The (100) surface of LiTiO2 in I41/amd (8.1 Å film) was studied in DFT (r2SCAN), where its electronic density of states near the Fermi level (within about 0.2 eV) equals 0.247 states/eV per atom.

Cu2Ni3Sn2 in C2/m was studied in DFT (PBE), where its electronic density of states near the Fermi level (within about 0.2 eV) equals 0.609 states/eV per atom.

InGaP2 in R-3m was studied in DFT (PBEsol), where its electronic density of states near the Fermi level (within about 0.2 eV) equals 0.535 states/eV per atom and its average vF equals 7.067 10⁵ m/s.

Within DFT (PBE), the (010) face of PtPdSi2 in Pmc21, #26 (thickness t = 6.0 Å) is found to have an electronic density of states near the Fermi level (within about 0.2 eV) of 0.501 states/eV per atom.

Within PBEsol+D3(BJ), the (100) face of D0a Cu3Al (thickness t = 4.2 Å) is found to have an electronic density of states near the Fermi level (within about 0.2 eV) of 0.460 states/eV per atom.

TiTaNb2C4 in P4mm, #99 was studied in DFT (r2SCAN), where its electronic density of states near the Fermi level (within about 0.2 eV) equals 0.331 states/eV per atom.

rutile MoO2 in P42/mnm was studied in optB88-vdW, where its electronic density of states near the Fermi level (within about 0.2 eV) equals 0.410 states/eV per atom, its DOS spin polarization near EF equals 36.11 % and its maximum local spin moment equals 1.720 μB.

Within DFT (PBE), the (100) face of ZrTiCoSi2 in I-4m2, #119 (thickness t = 3.8 Å) is found to have an electronic density of states near the Fermi level (within about 0.2 eV) of 0.917 states/eV per atom, a DOS spin polarization near EF of -0.58 % and a maximum local spin moment of 0.073 μB.